crystal; symmetry; system; method; formation energy [eV]
tetragonal SrIr2Si2; I4/mmm, No. 139; neutral Ir self-interstitial (Ir_i), 25-atom cell, from the pure elements; DFT-r2SCAN; 2.3